[HSE06 at r2SCAN's lattice] zinc-blende AlAs, substitutional C on the As site neighboring an As vacancy, charge +2, Cs symmetry, local vibrational mode: the 2nd highest of 8 (remark: the structure may be metastable in r2SCAN): harmonic vibrational frequency (64-site supercell, single k-point) = 631 1/cm
[RPBE at r2SCAN's lattice] wurtzite AlN, substitutional B on the Al site neighboring substitutional Zr on the Al site, charge +1, C1 symmetry, local vibrational mode: the 3rd highest of 3 found about its light atoms, mostly of atoms other than the defect's B, in a phonon gap (remark: its lab check passed, but had no case like this; the structure may be metastable in r2SCAN; the defect has a further local mode, which wasn't calculated): ω_harm = 589 1/cm
[r2SCAN] hexagonal La2O3 [P-3m1, #164], substitutional Zr on the La site neighboring an interstitial H atom, charge +2, C1 symmetry, local vibrational mode: the highest of 3 found about its light atoms, mainly a stretch of O-H (remark: the structure may be metastable in r2SCAN; further local modes may be missing; rough, as the stretch pulls hard on its neighbours): ω_harm = 3176 1/cm, harmonic frequency with the defect's H replaced by D = 2318 1/cm, ω_harm (¹⁶O→¹⁸O, one O at 0.99 Å from defect H) = 3164 1/cm
[PBEsol at r2SCAN's lattice] wurtzite GaN, substitutional As on the N site neighboring substitutional B on the Ga site, charge 0, Cs symmetry, local vibrational mode: the highest of 5: ω_harm = 820 1/cm
[rev-vdW-DF2] bare Mo(110), band of the skeletal bend at Si bonded to three C and three Mo (mixed with the Mo-C stretch of CH3 bonded to Mo and Si; symmetric Mo-Si stretch of Si bonded to three C and three Mo; one mode per cell) at the reacting site after the step SiMe3(NMe2) → SiMe3* + NMe2*, 1.1 nm² cell (remark: such values missed their lab check in r2SCAN+rVV10; the product may have lower forms): harmonic vibrational wavenumber ν̃ = 326 1/cm
[PBEsol] a-InGaZnO4 terminated by OH at an areal density of 6.9 nm⁻², band of the torsion of CH3 bonded to C (mixed with the skeletal bend at N bonded to two C and Si; one mode per cell) at the reacting site before the step O-H* + O-SiH2(NEt2)* → (O)2SiH2* + HNEt2 (earlier: SiH2(NEt2)2 binds at O-H and loses NEt2 as HNEt2), 1.2 nm² per periodic cell (remark: such values missed their lab check in r2SCAN+rVV10; one small patch, and a learned potential made the glass): harmonic vibrational wavenumber ν̃ = 312 1/cm
[PBEsol] hydroxylated α-cristobalite SiO2(101) (single silanols, 4.9 OH/nm²), band of the O-H stretch of hydrogen-bonded OH bonded to Si (one mode per cell) at the reacting site before the step O-HfCl3* + MeNH2 → O-HfCl2(NHMe)* + HCl (earlier: HfCl4 binds at O-H and loses Cl as HCl), 1.6 nm² per periodic cell (remark: such values missed their lab check in r2SCAN+rVV10): harmonic vibrational wavenumber ν̃ = 3441 1/cm
[PBEsol] NH2/NH-terminated β-Si3N4(0001) (6.0 NH2 nm⁻², 6.0 NH nm⁻²), band of the scissor of NH2 bonded to Si (one mode per cell) at the reacting site before the step N-H* + SiHCl3 → N-SiHCl2* + HCl, 1.5 nm² per periodic cell (remark: such values missed their lab check in r2SCAN+rVV10): harmonic vibrational wavenumber ν̃ = 1442 1/cm